## Tm3S4 (Cmmm), (100) surface
r²SCAN+rVV10 results
workfunction: 3.60 eV